r²SCAN+rVV10 predicts that the reaction O-ZrCl3* + H2O → O-ZrCl2(OH)* + HCl (co-reactant's ligand exchange; following O-H* + ZrCl4 → O-ZrCl3* + HCl; the grafted Zr is bonded to one O and one OH of the surface) on α-cristobalite SiO2(101) with 4.9 single silanols per nm² (1.63 nm² cell) (remark: not checked against measurements) has a pre-reaction adsorption energy, negative when bound of -1.02 eV, a reaction energy ΔE, separated reactants → separated products of 0.30 eV, a ΔE_rxn from the separated reactants to the adsorbed products, prior to desorption of -0.01 eV and an E_des (product) of 0.31 eV.
DFT-r2SCAN gives an O atom (bonded to 1 In, 1 Ga and 1 Zn; to 1 In, 1 Ga and 2 Zn without the defect; 2.56 Å from the defect) at an O vacancy holding two H (charge +2; as one H on metal and a hydroxyl; the missing O was bonded to 2 Ga and 2 Zn; nearest metals Ga at 1.8 Å, Ga at 1.9 Å, Zn at 2.6 Å, Zn at 3.4 Å and Zn at 3.6 Å) in amorphous InGaZnO4 of low density (5.24 g/cm³) (remark: such values missed their lab check; a learned potential made the glass; includes a lasting rearrangement of the glass) a ¹⁷O quadrupolar coupling constant C_Q of 3.46 MHz and an asymmetry parameter of the nuclear quadrupole interaction of 0.62.